Computed values

rocksalt MgO/ZnO (001) superlattice, 1 and 1 cation planes in turn, stress-free / DFT-LDA (remark: not checked against measurements) / formation energy from 0.5 MgO (rock salt) + 0.5 ZnO (wurtzite) 91.3 meV per formula unit